When a rutile cell of 16 TiO₂ formula units with 1 Ti replaced with Ga and 1 Li inserted interstitially (lowest arrangement found, stress-free, space group Cm, the ideal rutile cell's axes a ≤ b) is calculated with DFT (PBEsol) (remark: not checked against measurements; the rutile cell can't hold a distortion that may lower it), the a-axis lattice constant is 4.594 Å, the lattice parameter b is 4.655 Å, the c is 2.936 Å, the unit-cell volume per formula unit (V/Z) is 31.39 Å³ and the largest departure of a unit-cell angle from 90° is 0.4 deg. When rock salt Al0.67Sc0.33N with As on 2.08% of the anion sites (stress-free, one quasi-random Al32Sc16N47As cell) is calculated with DFT (r2SCAN) (remark: not checked against measurements), the a-axis lattice constant is 4.252 Å. When BaTiO₃ (perovskite, 8 f.u. cell, 4 Na in place of Ba, 4 Ta in place of Ti) (one quasi-random cell, stress-free, space group Cc, pseudocubic axes a ≤ b ≤ c) is calculated with DFT (PBEsol) (remark: not checked against measurements), the a-axis lattice constant is 3.960 Å, the lattice parameter b is 3.980 Å, the c is 3.980 Å, the unit-cell volume per formula unit (V/Z) is 62.71 Å³, the ⟨B–X–B⟩ angle (B = octahedral cation, X = bridging anion) is 175.0 deg and the largest departure of a unit-cell angle from 90° is 0.2 deg. When (Ca, Nb) co-doped layered hexagonal GaN with 16.7% Ca and 8.33% Nb on the cation sites, layers held flat (stress-free, one quasi-random Ga36Ca8Nb4N48 cell) is calculated with DFT-LDA (remark: not checked against measurements), the a-axis lattice constant is 3.434 Å and the lattice parameter c is 4.579 Å. We ran DFT (r2SCAN) on wurtzite-type GaN with beryllium substituted on 4.17% and zirconium on 4.17% of the cation sites (stress-free, one quasi-random Ga44Be2Zr2N48 cell) (remark: not checked against measurements) and found that its a-axis lattice constant is 3.188 Å and its lattice parameter c is 5.175 Å. When TiO₂ (anatase, 16 f.u.) with Nd on 1 of the Ti sites and F on 1 of the O sites (lowest arrangement found, stress-free, space group P1, the ideal anatase cell's axes a ≤ b) is calculated with DFT-LDA (remark: not checked against measurements), the a-axis lattice constant is 3.744 Å, the lattice parameter b is 3.758 Å, the c is 9.817 Å, the unit-cell volume per formula unit (V/Z) is 34.52 Å³ and the largest departure of a unit-cell angle from 90° is 0.3 deg. When perovskite SrZrO₃ with 1 Ca substituting for Zr and 1 O vacancy per 8 formula units (lowest arrangement found, stress-free, space group P1, pseudocubic axes a ≤ b ≤ c) is calculated with r2SCAN+rVV10 (remark: not checked against measurements), the a-axis lattice constant is 4.104 Å, the lattice parameter b is 4.125 Å, the c is 4.126 Å, the unit-cell volume per formula unit (V/Z) is 69.85 Å³, the ⟨B–X–B⟩ angle (B = octahedral cation, X = bridging anion) is 154.6 deg and the largest departure of a unit-cell angle from 90° is 0.5 deg. When CaTiO₃ (perovskite, 8 f.u. cell, 2 Ba in place of Ca, 2 Hf in place of Ti) (one quasi-random cell, stress-free, space group Cc, pseudocubic axes a ≤ b ≤ c) is calculated with DFT (PBEsol) (remark: not checked against measurements), the a-axis lattice constant is 3.890 Å, the lattice parameter b is 3.890 Å, the c is 3.962 Å and the unit-cell volume per formula unit (V/Z) is 59.94 Å³. When Mg-Ge codoped zincblende GaN with 16.7% and 16.7% of the cations replaced, respectively (stress-free, one quasi-random Ga32Mg8Ge8N48 cell) is calculated with DFT (r2SCAN) (remark: not checked against measurements), the a-axis lattice constant is 4.519 Å. We ran DFT (r2SCAN) on ZrAl3 (I4/mmm) (D023 structure) and found that its cell parameter a is 3.999 Å and its c is 17.208 Å. We ran r2SCAN+rVV10 on WS₂ (P6₃/mmc) (2H polytype) and found that its cell parameter a is 3.170 Å and its c is 12.481 Å. When BaTiO₃ (perovskite, 8 f.u. cell, 3 Nd in place of Ba, 3 Al in place of Ti) (one quasi-random cell, stress-free, space group P1, pseudocubic axes a ≤ b ≤ c) is calculated with DFT-LDA (remark: not checked against measurements), the a-axis lattice constant is 3.854 Å, the lattice parameter b is 3.864 Å, the c is 3.870 Å, the unit-cell volume per formula unit (V/Z) is 57.62 Å³, the ⟨B–X–B⟩ angle (B = octahedral cation, X = bridging anion) is 172.5 deg and the largest departure of a unit-cell angle from 90° is 0.1 deg. When Pb/Ta co-substituted anatase TiO₂ with 1 Pb and 2 Ta on the Ti sublattice per 16 f.u. (lowest arrangement found, stress-free, space group P1, the ideal anatase cell's axes a ≤ b) is calculated with DFT (PBEsol) (remark: not checked against measurements), the a-axis lattice constant is 3.788 Å, the lattice parameter b is 3.798 Å, the c is 10.153 Å, the unit-cell volume per formula unit (V/Z) is 36.51 Å³ and the largest departure of a unit-cell angle from 90° is 0.3 deg. When layered perovskite Sr₄Ti₃O₁₀ (Ruddlesden-Popper type) with Pb occupying 4 of the Sr sites in every 2 formula units (lowest arrangement found, stress-free, space group P1, the ideal Ruddlesden-Popper cell's axes a ≤ b) is calculated with r2SCAN+rVV10 (remark: not checked against measurements; its symmetry isn't settled), the a-axis lattice constant is 3.892 Å, the lattice parameter b is 3.988 Å, the c is 28.190 Å, the unit-cell volume per formula unit (V/Z) is 218.07 Å³, the ⟨B–X–B⟩ angle (B = octahedral cation, X = bridging anion) is 173.2 deg and the largest departure of a unit-cell angle from 90° is 4.5 deg. When zinc blende ZnO with Al on 12.5% of the cation sites and compensating vacancies on 6.25% of the cation sites (stress-free, one quasi-random Zn39Al6O48 cell) is calculated with DFT-LDA, the a-axis lattice constant is 4.463 Å. We ran DFT (r2SCAN) on (Mg, Zr) co-doped layered hexagonal AlN with 16.7% Mg and 16.7% Zr on the cation sites, layers held flat (clamped to the wurtzite phase's (0001) plane at -1% biaxial strain, one quasi-random Al32Mg8Zr8N48 cell) (remark: not checked against measurements) and found that its a-axis lattice constant is 3.214 Å and its lattice parameter c is 4.622 Å. We ran DFT-LDA on layered hexagonal (held flat) AlN with Ca on 8.33% of the cation sites and Zr on 8.33% of the cation sites (clamped to the wurtzite phase's (0001) plane at +1% biaxial strain, one quasi-random Al40Ca4Zr4N48 cell) (remark: not checked against measurements) and found that its a-axis lattice constant is 3.221 Å and its lattice parameter c is 4.439 Å. We ran DFT (PBEsol) on polar orthorhombic (Pca21) Hf0.5Zr0.5O2 with Al on 6.25% of the cation sites and H on 3.12% of the anion sites (stress-free, one quasi-random Hf15Zr15Al2O62H2 cell) (remark: not checked against measurements) and found that its a-axis lattice constant is 5.242 Å, its lattice constant b is 5.009 Å and its lattice parameter c is 5.031 Å. We ran DFT (r2SCAN) on calcium-doped ZnO, rocksalt phase, doping level 16.7% of cation sites (stress-free, one quasi-random Zn40Ca8O48 cell) (remark: not checked against measurements) and found that its a-axis lattice constant is 4.359 Å. We ran DFT-LDA on layered hexagonal (held flat) ZnO with Cd on 25% of the cation sites (clamped to the wurtzite phase's (0001) plane at +1% biaxial strain, one quasi-random Zn36Cd12O48 cell) (remark: not checked against measurements) and found that its a-axis lattice constant is 3.311 Å and its lattice parameter c is 4.844 Å. When wurtzite-type GaN with beryllium substituted on 25% and zirconium on 25% of the cation sites (stress-free, one quasi-random Ga24Be12Zr12N48 cell) is calculated with hybrid DFT (HSE06) (remark: not checked against measurements), the a-axis lattice constant is 3.239 Å and the lattice parameter c is 4.998 Å. We ran DFT (PBEsol) on cubic rocksalt (B1) AlN with strontium and silicon substituting 4.17% and 4.17% of the cations, respectively (stress-free, one quasi-random Al44Sr2Si2N48 cell) (remark: not checked against measurements) and found that its a-axis lattice constant is 4.103 Å. We ran DFT (PBEsol) on (Mg, Ta) co-doped layered hexagonal GaN with 8.33% Mg and 4.17% Ta on the cation sites, layers held flat (stress-free, one quasi-random Ga42Mg4Ta2N48 cell) (remark: not checked against measurements) and found that its a-axis lattice constant is 3.341 Å and its lattice parameter c is 4.676 Å. When layered hexagonal (held flat) AlN with Mg on 18.8% of the cation sites and compensating vacancies on 6.25% of the N sites (stress-free, one quasi-random Al39Mg9N45 cell) is calculated with DFT (PBEsol) (remark: not checked against measurements), the a-axis lattice constant is 3.363 Å and the lattice parameter c is 4.178 Å. When wurtzite-type GaN with calcium substituted on 4.17% and tin on 4.17% of the cation sites (stress-free, one quasi-random Ga44Ca2Sn2N48 cell) is calculated with hybrid DFT (HSE06) (remark: not checked against measurements), the a-axis lattice constant is 3.221 Å and the lattice parameter c is 5.221 Å. We ran DFT (PBEsol) on ZrO₂ (polar orthorhombic Pca2₁) doped with Tb on 12.5% of the cation sublattice and charge-balanced by vacancies on 3.12% of O sites (stress-free, one quasi-random Zr28Tb4O62 cell) (remark: not checked against measurements; a more distorted form of the stress-free polar phase is lower) and found that its a-axis lattice constant is 5.275 Å, its lattice constant b is 5.096 Å and its lattice parameter c is 5.147 Å. We ran DFT (PBEsol) on rock-salt MgO with 1 Zr in place of Mg and 2 Li in place of Mg in a 16 f.u. cell (lowest arrangement found, stress-free, space group Cm, pseudocubic axes a ≤ b ≤ c) (remark: not checked against measurements) and found that its a-axis lattice constant is 4.227 Å, its lattice parameter b is 4.238 Å, its c is 4.244 Å and its unit-cell volume per formula unit (V/Z) is 19.01 Å³. We ran r2SCAN+rVV10 on RP-phase Sr₅Ti₄O₁₃ ((001) film clamped to the lattice of LaNiO3, space group Ccce, the ideal Ruddlesden-Popper cell's axes a ≤ b) (remark: not checked against measurements) and found that its a-axis lattice constant is 3.806 Å, its lattice parameter b is 3.806 Å, its c is 36.531 Å, its unit-cell volume per formula unit (V/Z) is 264.55 Å³ and its ⟨B–X–B⟩ angle (B = octahedral cation, X = bridging anion) is 171.4 deg. When zinc blende GaN with Mg on 25% of the cation sites and W on 8.33% of the cation sites (stress-free, one quasi-random Ga32Mg12W4N48 cell) is calculated with DFT (r2SCAN) (remark: not checked against measurements), the a-axis lattice constant is 4.577 Å. When SrHfO₃ (perovskite, 8 f.u. cell, 1 Zn in place of Hf, 2 La in place of Sr) (lowest arrangement found, stress-free, space group P1, pseudocubic axes a ≤ b ≤ c) is calculated with r2SCAN+rVV10 (remark: not checked against measurements), the a-axis lattice constant is 4.062 Å, the lattice parameter b is 4.067 Å, the c is 4.069 Å, the unit-cell volume per formula unit (V/Z) is 67.22 Å³, the ⟨B–X–B⟩ angle (B = octahedral cation, X = bridging anion) is 155.1 deg and the largest departure of a unit-cell angle from 90° is 0.5 deg. We ran DFT (PBEsol) on Na-In codoped zincblende ZnO with 16.7% and 16.7% of the cations replaced, respectively (stress-free, one quasi-random Zn32Na8In8O48 cell) (remark: not checked against measurements) and found that its a-axis lattice constant is 4.691 Å. When Hf₀.₅Zr₀.₅O₂ (polar orthorhombic Pca2₁) doped with K on 6.25% of the cation sublattice and charge-balanced by vacancies on 4.69% of O sites (stress-free, one quasi-random Hf15Zr15K2O61 cell) is calculated with hybrid DFT (HSE06) (remark: not checked against measurements; a more distorted form of the stress-free polar phase is lower), the a-axis lattice constant is 5.274 Å, the lattice constant b is 5.039 Å and the lattice parameter c is 5.130 Å.